α-cristobalite SiO2(101) with 4.9 single silanols per nm², band of the bend of OH bonded to La and Si (mixed with the Si-O stretch of OH bonded to La and Si; the 3rd highest in wavenumber of 3 such; one mode per cell) at the reacting site before the step La-O-H* + Hf(NMe2)4 → La-O-Hf(NMe2)3* + HNMe2 (earlier: LaCp3 binds at O-H and loses Cp as CpH, then H2O replaces the grafted group's Cp with OH, releasing CpH (twice)), 1.6 nm² cell
functional: rev-vdW-DF2
remark: not checked against measurements; other bonds also changed, which the equation doesn't show
integrated IR absorption intensity per cell, polarised along the surface normal: 0.3 km/mol